Formula, Case, Theory, Remark, "pre-modification mean ICOHP of the Ag-Ag back bonds that survive, at surface Ag that becomes bonded to 1 added O [eV]", "⟨ICOHP⟩ of intact Ag–Ag backbonds, after modification, surface Ag with 1 added O [eV]"
"initially bare Ag(100), after adsorbing 0.8 O per nm²", 1.33 nm² cell, r2SCAN+rVV10, from a provisional projection, -0.65, -0.58